crystal, space group, case, theory, remark, result
CdZnS2, Pmc21, interstitial S, r2SCAN with HSE06 band edges, -, (+1/0) charge transition level above the VBM 0.53 eV; (+1/0) charge transition level below the CBM 2.08 eV
BaSbSe2F, P-1, -, r2SCAN+rVV10, -, E_above_hull 0.0 meV per atom; atomisation energy per atom 4.20 eV atom⁻¹; density 5.35 g/cm^3; formation enthalpy with spin-orbit coupling -1.939 eV atom⁻¹
YMgInS4, "Imma, no. 74", "In on the Y site, at the allowed chemical potentials that minimize its formation energy", r2SCAN with HSE06 band edges, -, defect formation energy E^f for a mid-gap Fermi level -0.03 eV
Sc4Co7Ge6, "Im-3m, no. 229", "(110) surface plane, terminated by 2 Co, with 2 Ge beneath", DFT (r2SCAN), -, work function φ 4.4 eV
La3RhO6, "R-3, no. 148", -, DFT (r2SCAN), -, E_above_hull 61 meV per atom; atomisation energy per atom 6.40 eV atom⁻¹; density 6.60 g/cm^3
monoclinic ZrO2, P21/c, C on O's site next to N on O's site, DFT (r2SCAN), the host may rearrange around C_O(+4); a level of C_O–N_O may be missing, "pairing energy ((C_O-N_O)⁺³ formed from C_O⁺⁴ + N_O⁻¹, positive if bound) 3.12 eV"
perovskite bismuth indate, "Pna21, no. 33", Bi on the In site, hybrid DFT (HSE06), further charges may be stable, (+2/0) charge transition level above the VBM 1.27 eV; (+2/0) charge transition level below the CBM 2.91 eV
Y6CrGe2S14, "P1, no. 1", "(001) surface plane, S-terminated, with S, Y, GeS, S, Y, YS, 2 S and Cr beneath", DFT (r2SCAN), -, mean E_surf 0.63 J m⁻²; average isotropic surface stress (positive = tensile) 1.6 N/m